Q: What does r²SCAN give for tetragonal BiAgRb2Cl6 in I4/m, No. 87?
A: The electron effective mass m* is 0.51 m_e.

Task: estimate the r²SCAN result for cubic Bi3Ba4LiO12 in Im-3m, No. 229 (remark: doubtful).
Answer: reciprocal of the direction-averaged inverse hole effective mass 1.209 m_e